Computed values

Within optB88-vdW on rev-vdW-DF2 geometries, an ordered monolayer of the phosphonic acid C8H19O3P (R-PO(OH)2 → RPO3* + H2, R = octyl) on clean rhodium (111) surface (4.02 molecules per nm², 1 per cell) (remark: not checked against measurements; noisy by about 0.05 eV) is found to have a bare-substrate work function of 5.46 eV. Within optB88-vdW on rev-vdW-DF2 geometries, an ordered monolayer of the thiol C12H23F3S (R-SH → RS* + ½ H2, R = 12,12,12-trifluorododecyl) on bare NiAl(110) (4.33 molecules per nm², 1 per cell) (remark: not checked against measurements; noisy by about 0.05 eV) is found to have a bare-substrate work function of 4.92 eV. An ordered monolayer of the carboxylic acid C5H10O2 (R-COOH → RCOO* + ½ H2, R = butyl) on clean tetragonal W2N(001) with the β-Mo2N structure (3.64 molecules per nm², 2 per cell) was studied in BEEF-vdW on rev-vdW-DF2 geometries (remark: not checked against measurements), where its bare-substrate work function equals 4.18 eV. An ordered monolayer of the amine C4H11N (R-NH2 → RNH2*, R = butyl) on clean copper (110) surface (4.46 molecules per nm², 2 per cell) was studied in rev-vdW-DF2 (remark: not checked against measurements), where its bare-substrate work function equals 4.72 eV. An ordered monolayer of the alcohol C12H26O (R-OH → RO* + ½ H2, R = dodecyl) on clean iridium (111) surface (5.24 molecules per nm², 1 per cell) was studied in BEEF-vdW on rev-vdW-DF2 geometries (remark: not checked against measurements), where its bare-substrate work function equals 5.72 eV. Within optB88-vdW on rev-vdW-DF2 geometries, an ordered monolayer of the amine C10H6F17N (R-NH2 → RNH2*, R = 1H,1H,2H,2H-perfluorodecyl) on clean rhenium (0001) surface (2.54 molecules per nm², 1 per cell) (remark: not checked against measurements; noisy by about 0.05 eV) is found to have a bare-substrate work function of 5.25 eV. Within optB88-vdW on rev-vdW-DF2 geometries, an ordered monolayer of the thiol C7H8S (R-SH → RS* + ½ H2, R = benzyl) on bare Ag(111) (4.63 molecules per nm², 2 per cell) (remark: not checked against measurements; noisy by about 0.05 eV) is found to have a bare-substrate work function of 4.79 eV. An ordered monolayer of the alkyne C10H18 (R-C≡CH → RCC* + ½ H2, R = octyl) on clean aluminum (111) surface (4.15 molecules per nm², 2 per cell) was studied in BEEF-vdW on rev-vdW-DF2 geometries (remark: not checked against measurements), where its bare-substrate work function equals 4.27 eV. An ordered monolayer of the phosphonic acid C4H11O3P (R-PO(OH)2 → RPO3H* + H*, R = butyl, H* on a surface anion) on bare RuO2(110) (2.55 molecules per nm², 1 per cell) was studied in optB88-vdW on rev-vdW-DF2 geometries (remark: not checked against measurements; r2SCAN+rVV10's magnetism here may be an artefact; noisy by about 0.05 eV), where its bare-substrate work function equals 5.75 eV. An ordered monolayer of the phosphonic acid C12H27O3P (R-PO(OH)2 → RPO3H* + ½ H2, R = dodecyl) on clean titanium (0001) surface (3.85 molecules per nm², 2 per cell) was studied in r2SCAN+rVV10 on rev-vdW-DF2 geometries (remark: not checked against measurements; r2SCAN+rVV10's magnetism here may be an artefact), where its bare-substrate work function equals 4.62 eV. An ordered monolayer of the thiol C11H25NS (R-SH → RS* + ½ H2, R = 11-aminoundecyl) on unfunctionalized RuAl(110) (3.99 molecules per nm², 1 per cell) was studied in optB88-vdW on rev-vdW-DF2 geometries (remark: not checked against measurements; r2SCAN+rVV10's magnetism here may be an artefact; noisy by about 0.05 eV), where its bare-substrate work function equals 4.92 eV. An ordered monolayer of the carboxylic acid C7HF5O2 (R-COOH → RCOO* + ½ H2, R = pentafluorophenyl) on bare Ta(110) (3.26 molecules per nm², 2 per cell) was studied in BEEF-vdW on rev-vdW-DF2 geometries (remark: not checked against measurements), where its bare-substrate work function equals 5.00 eV.